crystal	space group	functional	remark	result
Mg6ZnO7	Immm	HSE12	-	computed band gap 5.89 eV
F$_2$MnO$_2$Sr$_2$	I4/mmm, tetragonal	BLYP+SOC	not the ground state	magnetic moment 0.45 μB/atom